Calculated properties

We ran PBEsol + Landauer transport on Mn at the Σ7 (111) twist grain boundary in fcc Cu (substitutional solute on the Cu site, 0.86 atoms nm⁻²) (remark: the same calculation in r2SCAN missed its lab check on pure metals' clean boundaries; the solute changed the boundary's structure; the functionals differ widely on the added resistance; what a magnetic solute adds depends strongly on the functional; may not be converged) and found that its change in specific resistance relative to the clean grain boundary is 0.022 fΩ m², its specific resistance (resistance × area) is 0.128 fΩ m², its mean electron reflection probability is 12.5 % and its areal Landauer conductance is 0.9762 ×10¹⁵ S/m².

We ran r2SCAN + Landauer transport on the Σ3 (112) symmetric tilt grain boundary about the [1-10] axis in CsCl-type NiAl, with Ni substituting for Al (solute coverage of 2.49 nm⁻²) (remark: this method missed its lab check on pure metals' clean boundaries; may not be converged) and found that its change in specific resistance relative to the clean grain boundary is 0.073 fΩ m², its specific resistance (resistance × area) is 0.364 fΩ m², its mean electron reflection probability is 27.6 % and its areal Landauer conductance is 0.7580 ×10¹⁵ S/m².

When Cl at the (114)[1-10] Σ9 STGB of bcc Mo (interstitial occupancy, solute areal density of 1.19×10¹⁴ cm⁻²) is calculated with LAK + Landauer transport (remark: the same calculation in r2SCAN missed its lab check on pure metals' clean boundaries), the change in specific resistance relative to the clean grain boundary is 0.117 fΩ m², the specific resistance (resistance × area) is 1.07 fΩ m², the mean electron reflection probability is 56.0 % and the areal Landauer conductance is 0.5216 ×10¹⁵ S/m².

When P at the (11-22)[1-100] symmetric tilt grain boundary in hcp Ru (substitutional solute on the Ru site, 4.23 atoms nm⁻²) is calculated with r2SCAN + Landauer transport (remark: this method missed its lab check on pure metals' clean boundaries; may not be converged), the change in specific resistance relative to the clean grain boundary is 0.341 fΩ m², the specific resistance (resistance × area) is 0.733 fΩ m², the mean electron reflection probability is 55.2 % and the areal Landauer conductance is 0.7524 ×10¹⁵ S/m².

We ran PBEsol + Landauer transport on the W_Si substitutional defect at the (110) twin boundary of MnP-type NiSi (solute coverage of 2.94 nm⁻²) (remark: the same calculation in r2SCAN missed its lab check on pure metals' clean boundaries; may not be converged) and found that its change in specific resistance relative to the clean grain boundary is 0.73 fΩ m², its specific resistance (resistance × area) is 1.88 fΩ m², its mean electron reflection probability is 53.7 % and its areal Landauer conductance is 0.2856 ×10¹⁵ S/m².

We ran r2SCAN + Landauer transport on Cl in fcc Ir (at the Σ3 (112)[1-10] STGB) (substitutional solute on the Ir site, 5.52 atoms nm⁻²) (remark: this method missed its lab check on pure metals' clean boundaries; may not be converged) and found that its change in specific resistance relative to the clean grain boundary is 0.256 fΩ m², its specific resistance (resistance × area) is 0.831 fΩ m², its mean electron reflection probability is 62.4 % and its areal Landauer conductance is 0.7517 ×10¹⁵ S/m².

When an interstitial H atom at the (310) boundary of a Σ5 [001] symmetric tilt bicrystal of CsCl-type RuAl (solute coverage of 1.18 nm⁻²) is calculated with PBEsol + Landauer transport (remark: the same calculation in r2SCAN missed its lab check on pure metals' clean boundaries), the change in specific resistance relative to the clean grain boundary is -0.18 fΩ m², the specific resistance (resistance × area) is 2.05 fΩ m², the mean electron reflection probability is 72.9 % and the areal Landauer conductance is 0.3556 ×10¹⁵ S/m².

We ran PBEsol + Landauer transport on S in fcc Rh (at the Σ3 (112)[1-10] STGB) (interstitial occupancy, solute areal density of 2.83×10¹⁴ cm⁻²) (remark: the same calculation in r2SCAN missed its lab check on pure metals' clean boundaries; the functionals differ widely on the added resistance; may not be converged) and found that its change in specific resistance relative to the clean grain boundary is -0.012 fΩ m², its specific resistance (resistance × area) is 0.373 fΩ m², its mean electron reflection probability is 46.2 % and its areal Landauer conductance is 1.237 ×10¹⁵ S/m².

We ran r2SCAN + Landauer transport on S replacing Si at the (011) twin boundary of C54-type TiSi2 (solute density 3.53 per nm², axis labels chosen so that a < b < c) (remark: this method missed its lab check on pure metals' clean boundaries; the solute hardly binds there; the solute's site lies off the boundary plane; may not be converged) and found that its change in specific resistance relative to the clean grain boundary is 0.555 fΩ m², its specific resistance (resistance × area) is 1.38 fΩ m², its mean electron reflection probability is 45.8 % and its areal Landauer conductance is 0.3314 ×10¹⁵ S/m².

When the θ-CuAl2 asymmetric 31° (-5 -3 4)/(-3 2 1) GB with interstitial O (rank 2 among 88 sites, lowest MLIP energy first, solute density 0.91 nm⁻²) is calculated with r2SCAN + Landauer transport (remark: this method missed its lab check on pure metals' clean boundaries), the change in specific resistance relative to the clean grain boundary is 0.061 fΩ m², the specific resistance (resistance × area) is 1.06 fΩ m², the mean reflection coefficient for electrons arriving from the (-5 -3 4) grain is 50.9 %, the mean reflection coefficient for electrons arriving from the (-3 2 1) grain is 49.3 % and the areal Landauer conductance is 0.4726 ×10¹⁵ S/m².

We ran PBEsol + Landauer transport on interstitial N at the Σ11 (113)[1-10] symmetric tilt grain boundary in L12 Al3Sc (0.9 solute atoms per nm²) (remark: the same calculation in r2SCAN missed its lab check on pure metals' clean boundaries; may not be converged) and found that its change in specific resistance relative to the clean grain boundary is 0.13 fΩ m², its specific resistance (resistance × area) is 1.84 fΩ m², its mean electron reflection probability is 51.5 % and its areal Landauer conductance is 0.2791 ×10¹⁵ S/m².